| Compound | Space group | System | Theory | Remark | Surface formation energy [J m-2] | expt. |
|---|---|---|---|---|---|---|
| ZnSiO3 | C2/m | (001) surface, 16.6 Å film | MACE-MPA-0 (machine-learned potential) | - | 0.67 | - |
| orthorhombic Na₂TeO₃(100) surface | Pma2 | 5.3 Å slab | r2SCAN meta-GGA | - | 0.42 | - |
| orthorhombic Y₂Ni₂Ge(100) surface | Immm | 4.1 Å slab | DFT (PBEsol) | - | 1.46 | - |
| fcc Ni(311) surface | - | 9.4 Å slab | DFT (PBE) | doubtful: it includes the strain energy of another functional's geometry | 2.27 | Ni (Fm-3m): mean surface energy 1.9 J/m² |
| monoclinic W₃Ge₂Si₄(100) surface | C2/m | 16.0 Å slab | DFT (PBE) | - | 2.07 | - |
| monoclinic NiCu₃(010) surface | C2/m | 5.0 Å slab | EAM (force field) | - | 2.46 | - |
| rhombohedral GaAlAsBi(112̄0) surface | R3m | 12.6 Å slab | DFT-LDA | - | 0.49 | - |
| hexagonal close-packed Zn(101̄0) surface | - | 13.8 Å slab | DFT (PBEsol) | doubtful: it includes the strain energy of another functional's geometry | 0.96 | Zn (P63/mmc): mean surface energy 0.83 J/m² (solid-vapor, at the melting point) |
| orthorhombic HfSn₃O₈(010) surface | Cmmm | 6.9 Å slab | r2SCAN meta-GGA | doubtful: it includes the strain energy of another functional's geometry | 1.22 | - |
| hcp Pb(101̄0) surface | - | 9.0 Å slab | MACE-MPA-0 (machine-learned potential) | - | 0.28 | Pb (fcc, Fm-3m): mean surface energy 0.61 J/m² (value for 0 K) |
| moganite (SiO2) | C2/c | (001) surface, 13.7 Å film | DFT-LDA | doubtful: it includes the strain energy of another functional's geometry | 2.33 | SiO2 (phase not stated): mean surface energy 0.287 J/m² |
| GaAl4Sb5 | R3m | (11-20) surface, 8.7 Å film | r2SCAN meta-GGA | doubtful: it includes the strain energy of another functional's geometry | 0.62 | - |
| monoclinic ordered Zr₀.₅Ti₀.₅Si₂(010) surface | P2₁/m | 3.6 Å slab | optB88-vdW | doubtful: it includes the strain energy of another functional's geometry | 1.71 | - |
| SrPtSi | P213 | (001) surface, 6.5 Å film | DFT (PBEsol) | - | 1.25 | - |
| rhombohedral ordered GaP₀.₅Sb₀.₅(112̄0) surface | R3̄m | 3.7 Å slab | optB88-vdW | doubtful: it includes the strain energy of another functional's geometry | 0.49 | - |
| alpha-Ga₂O₃(0001) surface | R3̄c | 4.5 Å slab | SevenNet-0+D3(BJ) (machine-learned potential) | - | 1.26 | - |
| hexagonal InCu₂Sb(112̄0) surface | P6̄m2 | 12.6 Å slab | PET-OMat-S (machine-learned potential) | - | 0.77 | - |
| hexagonal BaAgAs(112̄0) surface | P6₃/mmc | 4.6 Å slab | DFT (PBEsol) | - | 0.76 | - |
| trigonal NiTeSe(112̄0) surface | P3m1 | 9.3 Å slab | WC | doubtful: it includes the strain energy of another functional's geometry | 0.73 | - |
| CuPt-ordered InP₀.₅As₀.₅(112̄0) surface | - | 8.4 Å slab | rSCAN | doubtful: it includes the strain energy of another functional's geometry | 0.61 | - |
| WC-type TaC(112̄0) surface | - | 6.0 Å slab | DFT (PBEsol) | - | 2.86 | TaC (phase not stated): mean surface energy 1.29 J/m² (1373 K) |
| In2GaN3 | Cmc21 | (100) surface, 5.2 Å film | DFT (PBEsol) | doubtful: it includes the strain energy of another functional's geometry | 1.62 | - |
| hcp Ir(112̄0) surface | P6₃/mmc | 8.3 Å slab | SevenNet-l3i5 (machine-learned potential) | - | 2.52 | - |
| NaCl-type GdS(110) surface | - | 3.9 Å slab | r2SCAN meta-GGA | not the ground state; doubtful: it includes the strain energy of another functional's geometry | 1.10 | - |
| rutile GeO₂(001) surface | P4₂/mnm | 5.8 Å slab | PBE+D3(BJ) | doubtful: it includes the strain energy of another functional's geometry | 1.50 | - |
| WZ InP(101̄0) surface | - | 10.9 Å slab | MACE-MPA-0+D3(BJ) (machine-learned potential) | - | 0.72 | InP (F-43m): surface energy 0.86 J/m² ((110) face, fracture surface energy) |
| trigonal CdZnSSe(112̄0) surface | P3m1 | 4.1 Å slab | DFT (PBE) | - | 0.17 | - |
| trigonal SrCd₂PSb(112̄0) surface | P3m1 | 6.8 Å slab | MACE-MPA-0 (machine-learned potential) | - | 0.51 | - |
| tetragonal SrPdCdGa₂(100) surface | P4/nmm | 6.6 Å slab | DFT (PBEsol) | - | 0.97 | - |
| trigonal ordered InAs₀.₅Sb₀.₅(112̄0) surface | P3m1 | 6.8 Å slab | SevenNet-l3i5 (machine-learned potential) | - | 0.32 | - |
| Ag2In3 | P-3m1 | (0001) surface, 17.5 Å film | DFT-LDA | doubtful: it includes the strain energy of another functional's geometry | 0.60 | - |
| orthorhombic ordered InP₀.₆Sb₀.₄(100) surface | Imm2 | 4.3 Å slab | r2SCAN meta-GGA | - | 0.45 | - |